1. TiAl2 [No. 194], lattice fixed to that of ScAl2: DFT (PBEsol) (remark: doubtful: the average over energy may be far from the value at the Fermi level itself, and can even change the other way) average DOS within approximately ±0.4 eV of the Fermi level 0.594 states/eV per atom
2. Sr6SnGeNF [No. 216]: MS2 (remark: doubtful: it includes the strain energy of another functional's geometry) E_f -1.13 eV/atom